First-principles data

At the r2SCAN level, ZrCaP2 (space group P-3m1, #164) shows a formation energy of -1.4 eV/atom. At the r2SCAN level, Zr3Si2As4 (space group Pmmn, #59) shows a shear modulus of 73 GPa and a Young's modulus of 184 GPa. At the r2SCAN+rVV10 level, the (100) surface of Sn4In7Zn4MoSb16 (space group P-4, #81) shows a surface energy of 0.6 J/m2. At the r2SCAN level, TaSrK2O4F (space group Cmcm, #63) shows a net magnetic moment of 0.0 μB/atom.